* Li1 O2 (Pnnm): RPA@r²SCAN formation energy -0.9 eV/atom
* Fe2 Sn2 Zr1 (I4/mmm): r2SCAN meta-GGA (remark: doubtful: it includes the strain energy of another functional's geometry) formation energy 0.0 eV/atom
* LiLuF4 (P2/c): SevenNet-0+D3(BJ) (machine-learned potential) (remark: without LO-TO splitting) ω_max(Γ) 505 cm-1
* Cu1 In1 Pd1 Ta1 (F-43m): r2SCAN meta-GGA mass density 11.98 g/cm^3, ⟨dNN⟩ 2.758 Å, lattice parameter along the a axis 6.369 Å, average Ta-site bond length (8 nearest neighbors) 2.758 Å
* O2 Si1 (Cc), shear strain of +1.5% between the [010] and [001] directions: r2SCAN meta-GGA effective mass of electrons 0.55 m0 [lab value: O2 Si1 (amorphous): electron mass 0.5 m_e (film, tunnelling effective mass, thermally grown thin oxide, Fowler-Nordheim tunnelling)]
* Ba2MoO5 (I4mm): TPSS theoretical band-gap energy 3.4 eV
* Cd6 Hg2 S7 Se1 (P3m1): WC hole eff. mass (directional harmonic avg.) 0.267 m0
* Th3P4-type La3Te4: MACE-MPA-0 (machine-learned potential) formation energy -1.7 eV/atom